With HSE, we obtain for Ba2TiRuO6 (Fm-3m) a calculated direct band gap of 1.44 eV.
Calculations on monoclinic P3Pd2Sr (P21/c, monoclinic) with HSE yield a calculated direct band gap of 0.73 eV and a calculated Eg^SOC of 0.58 eV.
With r²SCAN+rVV10, we obtain for C4H9Br3FMnN (P21) a calculated direct band gap of 3.41 eV.
Calculations on triclinic F8KSn2V (P-1, triclinic) with HSE yield a calculated direct band gap of 3.55 eV and a calculated Eg^SOC of 3.45 eV.